DFT results

formula  space group  case  functional  remark  result
a-SiC:H with 42 at.% H (modeled as Si40C44H60)  -  one Xe atom, at one cell's lowest site, centred 2.22 Å from the nearest atom of the undisturbed glass, closest contact Xe to H 2.44 Å  rev-vdW-DF2 on r2SCAN+rVV10 geometries  not checked against measurements; the glass is a bond-switching model  E(host + dissolved gas) − E(host) − E(free gas) 0.66 eV
amorphous HfSiO4 with one added Cu atom  -  charge +2, Fermi level at mid-gap, mean over cells' lowest sites  r²SCAN  not checked against measurements; a learned potential made the glass  dissolution energy relative to bulk Cu 1.86 eV; solution energy referenced to the isolated Cu atom -2.04 eV
cobalt disilicide (CoSi2)  Fm-3m  gold atom occupying a cobalt lattice site, rich limits set by the pure elements or spontaneous vacancies, ignoring other compounds  r²SCAN  not checked against measurements  solution energy of Au under Co-rich conditions, relative to bulk Au 1.80 eV; solution energy of Au under Si-rich conditions, relative to bulk Au 0.57 eV
copper (Cu)  Fm-3m  substitutional cobalt  PBEsol on r2SCAN geometries  not checked against measurements  dissolution energy of Co, referenced to bulk Co 0.70 eV
tantalum monocarbide (TaC)  Fm-3m  cobalt atom occupying a carbon lattice site  optB86b-vdW on r2SCAN geometries  not checked against measurements  solution energy of Co relative to bulk Co and diamond 2.79 eV
an extra Ga atom in hydrogenated amorphous silicon nitride (SiN:H) with 20% H  -  charge +3, Fermi level at mid-gap, mean over cells' lowest sites  r²SCAN  not checked against measurements; the glass is a bond-switching model; the glass settled further in some cells; the guest binds to a flaw of the glass in some cells  dissolution energy relative to bulk Ga 4.95 eV; solution energy referenced to the isolated Ga atom 2.11 eV
GeS2 (amorphous)  -  one Ar atom, at one cell's lowest site, centred 3.35 Å from the nearest atom of the undisturbed glass, closest contact Ar to S 3.40 Å  PBE0-D3(BJ) on r2SCAN+rVV10 geometries  not checked against measurements; a learned potential made the glass  E(host + dissolved gas) − E(host) − E(free gas) -0.18 eV
platinum dialuminide (PtAl2)  Fm-3m  carbon trapped by the aluminum vacancy, C next to 4 Al and 1 Pt, host Pt displaced off the lattice sites, including the vacancy's formation, C taken from diamond, removed Al referred to the pure element  r²SCAN  not checked against measurements  heat of solution without zero-point correction 4.09 eV
Al2O3 (amorphous)  -  one N2 molecule, at one cell's lowest site, centred 2.38 Å from the nearest atom of the undisturbed glass, closest contact N to Al 2.24 Å  rev-vdW-DF2 on r2SCAN+rVV10 geometries  not checked against measurements; a learned potential made the glass; for the intact gas, which may also react with the glass  E(host + dissolved gas) − E(host) − E(free gas) 0.70 eV
nickel monosilicide (NiSi)  Pnma  gallium atom occupying a nickel lattice site  optB86b-vdW on r2SCAN geometries  not checked against measurements  dissolution energy of Ga with elemental bulk Ga and Ni as reference states 2.68 eV
an extra Cu atom in amorphous ZrB2  -  relaxed from the largest voids, mean over sites  PBEsol on r2SCAN geometries  not checked against measurements; a learned potential made the glass  dissolution energy relative to bulk Cu -0.08 eV
a-SiOₓ (x = 1.5, Si44O66 model)  -  one H2 molecule, at one cell's lowest site, centred 3.02 Å from the nearest atom of the undisturbed glass, closest contact H to O 2.67 Å  rev-vdW-DF2 on r2SCAN+rVV10 geometries  not checked against measurements; the glass is a bond-switching model  E(host + dissolved gas) − E(host) − E(free gas) -0.15 eV
rhodium aluminide (RhAl)  Pm-3m  chlorine trapped by the rhodium vacancy, Cl next to 8 Al and 5 Rh, including the vacancy's formation, Cl taken from Cl2 gas, removed Rh referred to the pure element  r²SCAN  not checked against measurements  heat of solution without zero-point correction 4.83 eV; ZPE-corrected solution energy 4.84 eV
W  Im-3m  I trapped at a vacancy, I next to 14 W, including the vacancy's formation, I taken from HI with release of H2  r2SCAN+rVV10 on rescaled r2SCAN geometries  not checked against measurements  heat of solution without zero-point correction 5.07 eV; heat of solution with the ZPE correction calculated in r2SCAN 5.09 eV
ruthenium monosilicide (RuSi)  Pm-3m  hydrogen trapped by the ruthenium vacancy, H next to 1 Ru and 4 Si, including the vacancy's formation, H taken from H2 gas, removed Ru referred to the pure element  PBEsol on rescaled r2SCAN geometries  not checked against measurements  heat of solution without zero-point correction 2.69 eV; heat of solution with the ZPE correction calculated in r2SCAN 2.76 eV
Cd dissolved interstitially in amorphous silicon nitride SiN:H with 20% H  -  charge +1, Fermi level at mid-gap, mean over cells' lowest sites  r²SCAN  not checked against measurements; the glass is a bond-switching model; the guest binds to a flaw of the glass in some cells  dissolution energy relative to bulk Cd 2.11 eV; solution energy referenced to the isolated Cd atom 1.04 eV
zirconium mononitride (ZrN)  Fm-3m  interstitial cobalt atom  RPBE on r2SCAN geometries  not checked against measurements  dissolution energy of Co, referenced to bulk Co 5.79 eV
SiO2 glass with six Si atoms per OH group (represented by Si36O75H6)  -  one Xe atom, at one cell's lowest site, centred 3.24 Å from the nearest atom of the undisturbed glass, closest contact Xe to O 3.29 Å  PBE0-D3(BJ) on r2SCAN+rVV10 geometries  not checked against measurements; the glass is a bond-switching model  E(host + dissolved gas) − E(host) − E(free gas) -0.32 eV
copper dialuminide (CuAl2)  I4/mcm  nitrogen trapped by the aluminum vacancy, N next to 4 Al, including the vacancy's formation, N taken from N2 gas, removed Al referred to the pure element  r2SCAN+rVV10 on rescaled r2SCAN geometries  not checked against measurements  heat of solution without zero-point correction -0.37 eV; heat of solution with the ZPE correction calculated in r2SCAN -0.35 eV
amorphous carbon-doped silicon oxide (SiCOH) with a methyl/Si molar ratio of one third (represented by Si30C10O55H30)  -  one He atom, at one cell's lowest site, centred 2.77 Å from the nearest atom of the undisturbed glass, closest contact He to H 2.79 Å  r2SCAN on r2SCAN+rVV10 geometries  not checked against measurements; the glass is a bond-switching model  E(host + dissolved gas) − E(host) − E(free gas) 0.00 eV
Ru  P63/mmc  H trapped at a vacancy, H next to 3 Ru, including the vacancy's formation, H taken from H2 gas  r²SCAN  not checked against measurements  heat of solution without zero-point correction 2.60 eV; ZPE-corrected solution energy 2.64 eV
amorphous phosphosilicate with a 1:8 phosphorus-to-silicon atom ratio (represented by Si32P4O74)  -  one Ar atom, at one cell's lowest site, centred 2.88 Å from the nearest atom of the undisturbed glass, closest contact Ar to O 2.95 Å  r2SCAN+rVV10  not checked against measurements; the glass is a bond-switching model  E(host + dissolved gas) − E(host) − E(free gas) -0.11 eV; zero-point energy (ZPE) contribution to the energy of solution 0.02 eV
Pt  Fm-3m  interstitial F, most stable site, F next to 4 Pt, F taken from HF with release of H2  r²SCAN  not checked against measurements; run without spin, though r2SCAN would give the crystal moments  heat of solution without zero-point correction 5.12 eV; ZPE-corrected solution energy 5.06 eV
amorphous W2C with one added Ti atom  -  relaxed from the largest voids, mean over sites  PBEsol on r2SCAN geometries  not checked against measurements; a learned potential made the glass; the glass settled further at some sites  dissolution energy relative to bulk Ti -0.99 eV